Simulation summary

rhombohedral NaKSb2O6 in R-3 by mBJ → calculated mBJ band gap indirectness (E_dir − Eg) 0.12 eV